pristine tungsten (110) substrate, surface W atom (bonded to 10 W, and to 2 Si of the adsorbate; level with the adsorbate-free surface's top heavy atom) beside reacted Si2Cl6 (split into ClSi (on W), Cl2Si (on W) and 3 × Cl (on W)), at a coverage of 0.88/nm² by r2SCAN+rVV10 (remark: other products may be lower) => shortest W-W bond distance 2.69 angstrom, maximum W–W bond length 3.24 angstrom, d$_{min}$(W_surf–Si_ads) 2.43 angstrom, d$_{max}$(W–Si) to the adsorbate 2.44 angstrom